Crystal & Symmetry & Case & Theory & Remark & Result \\
\hline
SrxCa1−xWO4 (x = 0.75) & I41/a & disordered solid solution & HSE06 hybrid DFT & - & computed band gap 6.0 eV \\
hexagonal Nb3VS6 & P6322 & (10-10) slab, outermost layer Nb2VS4, subsurface Nb2VS4 & r2SCAN meta-GGA & - & work function 4.3 eV \\
orthorhombic Ca2InN & Cmcm & (0 1 0) slab, outermost layer half a plane of In, subsurface Ca & r2SCAN meta-GGA & - & work function 4.0 eV \\
orthorhombic BaSrMgAsP & Cmc21 & (0 1 0) slab, outermost layer Ba, subsurface P & r2SCAN+rVV10 & - & surface energy 0.8 J/m² \\
rhombohedral ZnInGaO4 & R3m & point defect Ca_In & r2SCAN with HSE06 band edges & further charges may be stable & unpaired electrons (charge 0) 1; unpaired electrons (charge -1) 0.00 \\
Sc2TeO6 & P42/mnm & Sc on Te's site & r2SCAN with HSE06 band edges & - & zero phonon line (electron capture at charge -2) 2.96 eV; relaxation energy (electron capture at charge -2) 1.21 eV; mean phonon energy (electron capture at charge -2) 58 meV; lower bound on the Huang Rhys factor (electron capture at charge -2) 20.9; classical barrier to nonradiative capture (electron capture at charge -2) 0.63 eV; emission peak if radiative (electron capture at charge -2) 1.75 eV \\
orthorhombic Sr3In2P4 & Pnnm & point defect La_Sr, Wyckoff position 2a at (0, 0, 0), chemical potentials most favourable to the defect & r2SCAN+rVV10 with HSE06 band edges & - & formation energy with Fermi level in mid gap 0.16 eV \\
tetragonal ZrS & I41md & (1 0 3) slab, outermost layer Zr, subsurface ZrS, from the bulk band edges & r2SCAN meta-GGA & - & electron affinity 3.6 eV \\
orthorhombic BaP10 & Cmc21 & point defect Va_P, 4a (0, 0.45, 0.94) & HSE06 hybrid DFT & further charges may be stable & transition level above valence band (+1/-1) 1.26 eV; transition level below conduction band (+1/-1) 0.69 eV \\
cubic ordered Cd0.875Zn0.125Te & F-43m & point defect F_Te, crystallographic site 16e, x/a = 0.38, y/b = 0.38, z/c = 0.38 & HSE06 hybrid DFT & - & transition level above valence band (+1/-1) 1.32 eV; transition level below conduction band (+1/-1) 0.28 eV \\
orthorhombic BaAl4S7 & Pmn21 & (0 1 0) slab, outermost layer Ba (out of BaS3), subsurface 3 S (out of BaS3) and 2 Al, from the bulk band edges & HSE06 hybrid DFT & - & electron affinity 0.8 eV \\
K$_{2}$Ag$_{4}$S$_{3}$ & C2/m & Tb replacing Ag, atomic position 4i: 0.48, 0, 0.87 & DD-RSH-CAM & further charges may be stable; 4f levels left out & transition level above valence band (+2/+1) 1.20 eV; transition level below conduction band (+2/+1) 0.09 eV; transition level above valence band (+1/0) 1.26 eV; transition level below conduction band (+1/0) 0.02 eV \\